In4AsSb3 (Pmm2) was studied in LDA, where its lowest zone-center optical phonon frequency (negative if imaginary) equals 37.58 cm^-1.
WAl (Fd-3m) was studied in PET-OMAD-S (machine-learned potential), where its average volume per atom equals 15 Å^3/atom.
Within SCAN, HfAu (P4/mmm) is found to have a computed band gap Eg of 0.0 eV.
Within r2SCAN, alpha-Sn (Fd-3m) (-1.2% isotropic strain within the (001) plane) is found to have a density ρ of 5.639 g/cm³, an average nearest-neighbor distance of 2.832 Å, a distance from tin to the closest atom in its first coordination shell of 2.832 Å, a longest Sn–neighbour distance in the first coordination sphere of 2.832 Å and a strain component in the direction normal to (001) of 1.109 %. Experimentally, unstrained Sn (α (grey tin), cubic, Fd-3m) has a density of 5769 kg/m³.
chalcopyrite MgGeP2 (+2% isotropic strain within the (100) plane) was studied in r2SCAN, where its average volume per atom equals 22 Å^3/atom.
Within HSE06, Sc2ZrGaC (P4/mmm) is found to have an average volume per atom of 18 Å^3/atom.
anatase TiO2 was studied in PBEsol+U, where its lowest zone-center optical phonon frequency (negative if imaginary) equals 174.2 cm^-1, its average high-frequency dielectric constant equals 6.092, its static refractive index n(0) averaged over directions equals 2.468 and its double refraction (ne − no) equals -0.071. In the lab, it shows an electronic permittivity of 6.25 (anatase, single crystal, from square of refractive index), a refractive index of 2.55 (anatase, visible) and a size of the birefringence of 0.073 (anatase, at 589 nm).
Within HSE06, BaRh (P63/mmc) is found to have a θD from elastic constants of 166.8 K.